Computed values

RuSi2 (space group Cmce) was studied in r2SCAN, where its r2SCAN high-frequency relative permittivity equals 17.89.
LiMgB3 (space group R-3m) (spin-orbit: if heavy) was studied in r2SCAN with the coupling to phonons, where its r2SCAN electronic specific heat coefficient γ, including any spin-orbit correction equals 4.15 mJ/(mol K²).
HgMo6S8 (space group R-3) was studied in r2SCAN, where its modulus of rigidity equals 26 GPa and its elastic modulus (E) equals 69 GPa.
D022 Pd3Ta(001) surface (space group I4/mmm) was studied in r2SCAN, where its surface energy σ equals 2.14 J/m².
Within r2SCAN+rVV10, for the best-conducting or the mean polarisation, Sr3La2Ge2S4 (space group R-3m) (remark: above a zero of ε1 at 0.64 eV that is too damped to count) is found to have a lowest plasmon energy (best-conducting or mean polarization) of 11.79 eV.
Ni4LaKP4 (space group P4/nmm) was studied in r2SCAN, where its density equals 5.15 g/cm³, its decomposition energy ΔEd (compound minus competing phases) equals 33 meV/atom, its cohesive energy per atom equals 4.50 eV per atom and its N(EF) equals 0.61 per eV per atom.
Within r2SCAN, NbBaO3(100) surface (space group P23) is found to have a surface energy σ of 0.74 J/m².
Sn3CrInZn7ON11 (space group Pm) was studied in r2SCAN with the gap of HSE06, with independent particles, where its extinction coefficient κ of the film at a wavelength of 193 nm equals 1.18 and its n (film, λ = 193 nm) equals 2.20.
Within r2SCAN, CoFeB2 (space group Pmc21) is found to have a modulus of rigidity of 155 GPa and an elastic modulus (E) of 392 GPa.
Within r2SCAN+rVV10, BiInCs2 (space group I41cd) is found to have a heat of formation of -0.43 eV per atom.
Within r2SCAN0, calcium-ferrite-type CaGa2O4 (space group Pnma) is found to have a net magnetic moment μ of 0.00 μB/atom.
MnFeSi2 (space group Fm-3m) was studied in r2SCAN, where its bulk modulus K equals 262 GPa.